Relaxed structures from a DFT study of Sb on B's site beside an adatom of H in free-standing monolayer h-BN

They can include metastable forms and reference structures, such as a clean host or a free molecule. Learned potentials proposed many of the starting structures, and made any amorphous part.

A slab (B80HN81Sb, charge -1), relaxed in rev-vdW-DF2:
163
Lattice="22.5838 0 0 -11.2919 19.5581 0 0 0 16" pbc="T T F"
N -9.967 18.792 6.636
H -10.851 19.304 6.676
B -10.039 17.393 6.918
B -7.531 17.387 6.946
N -7.52 18.833 6.944
B -8.79 19.555 6.912
B 7.525 -0.001 6.998
B 10.037 -0.001 7.02
N 5.012 1.448 6.999
N 7.526 1.448 7
N 10.037 1.449 7.029
B 6.263 2.169 7.004
B 8.779 2.171 7.017
N 6.271 3.621 7.017
N 8.782 3.621 7.022
B 5.01 4.34 7.035
B 7.523 4.343 7.018
B 10.036 4.345 7.041
N 2.508 5.799 7.033
N 5.016 5.794 7.016
N 7.527 5.794 7.017
N 10.037 5.795 7.042
B 3.76 6.518 7.013
B 6.269 6.517 7.01
B 8.781 6.519 7.027
N 1.254 7.971 7.019
N 3.763 7.97 6.997
N 6.272 7.968 7.001
N 8.782 7.968 7.024
B -0.001 8.692 7.028
B 2.507 8.692 6.999
B 5.017 8.693 6.994
B 7.527 8.693 7.009
B 10.037 8.695 7.038
N -2.509 10.142 7.038
N -0.001 10.143 7.01
N 2.508 10.143 6.987
N 5.018 10.142 6.986
N 7.528 10.142 7.004
N 10.037 10.143 7.036
B -3.764 10.865 7.041
B -1.255 10.865 7.019
B 1.254 10.866 6.995
B 3.763 10.866 6.984
B 6.273 10.868 6.992
B 8.783 10.871 7.02
B 11.292 10.871 7.046
N -6.272 12.314 7.039
N -3.763 12.314 7.027
N -1.254 12.315 7.01
N 1.254 12.315 6.993
N 3.763 12.315 6.982
N 6.272 12.315 6.99
N 8.782 12.317 7.024
N 11.292 12.317 7.047
N 13.801 12.317 7.041
B -7.528 13.042 7.034
B -5.019 13.04 7.027
B -2.509 13.039 7.016
B 0 13.039 7.001
B 2.509 13.04 6.989
B 5.018 13.041 6.988
B 7.528 13.043 7.009
B 12.545 13.05 7.038
N -7.525 14.486 7.016
N -5.016 14.486 7.009
N -2.508 14.487 7.008
N 0 14.488 7.002
N 2.508 14.488 6.996
N 5.016 14.488 7
N 7.524 14.487 7.023
N 12.545 14.493 7.026
B -8.783 15.218 7.008
B -6.274 15.214 6.998
B -3.764 15.212 7.004
B -1.255 15.212 7.006
B 1.255 15.213 7.004
B 3.764 15.214 7.009
B 6.274 15.216 7.034
N -8.778 16.655 6.954
N -6.27 16.659 6.969
N -3.762 16.659 6.995
N -1.254 16.66 7.006
N 1.254 16.661 7.016
N 3.762 16.661 7.038
B -5.02 17.385 6.983
B -2.51 17.385 7.002
B 0.001 17.385 7.017
B 2.511 17.386 7.041
N -5.016 18.832 6.989
N -2.508 18.833 7.003
N 0.001 18.834 7.029
B -6.278 19.555 6.986
B 12.549 -0.001 7.061
B 15.061 -0.001 7.128
N 2.493 1.441 7.137
N 12.549 1.448 7.081
B 3.741 2.161 7.069
B 11.293 2.172 7.058
B 13.808 2.171 7.124
N 3.76 3.619 7.075
N 11.293 3.621 7.062
N 13.804 3.621 7.126
B 2.503 4.345 7.083
B 12.55 4.344 7.089
N -2.509 5.796 7.149
N -0.001 5.8 7.109
N 12.548 5.794 7.08
N 15.058 5.793 7.122
B -3.76 6.516 7.128
B -1.255 6.517 7.105
B 1.252 6.518 7.051
B 11.293 6.519 7.058
B 13.805 6.518 7.093
B 16.316 6.515 7.121
N -3.763 7.968 7.084
N -1.255 7.97 7.058
N 11.292 7.968 7.054
N 13.802 7.968 7.077
N 16.312 7.966 7.089
B -5.017 8.691 7.077
B -2.509 8.691 7.06
B 12.548 8.694 7.062
B 15.058 8.692 7.077
N -5.018 10.141 7.057
N 12.547 10.142 7.055
N 15.056 10.141 7.063
B -6.273 10.866 7.054
B 13.801 10.87 7.054
B 10.038 13.05 7.052
N 10.038 14.492 7.086
B 8.781 15.219 7.081
B 11.291 15.237 7.084
N 6.269 16.66 7.093
N 11.29 16.678 7.143
B 5.021 17.387 7.092
N 2.51 18.834 7.072
N 5.017 18.833 7.147
N 15.06 1.448 7.161
B 16.324 2.168 7.227
N 1.258 3.635 7.181
N 16.314 3.62 7.21
B 0 4.345 7.208
B 15.063 4.342 7.153
B 17.577 4.337 7.222
N 17.568 5.791 7.153
N 8.773 16.652 7.176
B 7.528 17.386 7.2
N 17.572 1.446 7.303
N -1.256 3.631 7.311
N 18.825 3.617 7.299
B -2.504 4.342 7.25
N 7.519 18.83 7.308
B 6.279 19.556 7.252
B 1.25 2.182 7.407
B 18.846 2.158 7.399
B 10.026 17.385 7.407
N 20.084 1.443 7.593
B -1.229 2.194 7.62
B 8.776 19.525 7.619
N 0.042 1.582 7.863
N 9.941 18.731 7.864
Sb 22.474 0.063 9.364
